Simulation summary

an N vacancy with added 2 H near the interface of Al2SiO5 on GaN(0001) (1.5 Å into the GaN from interface 1, the Ga face, (0001), of GaN against Al2SiO5) was studied in HSE06 (remark: one site in one model; its depth differs with its charge; not checked against measurements), where its binding energy (positive if bound) relative to 2 separate atoms of interstitial H 5.1 Å into the GaN (Fermi level at the CBM of GaN) equals 3.26 eV.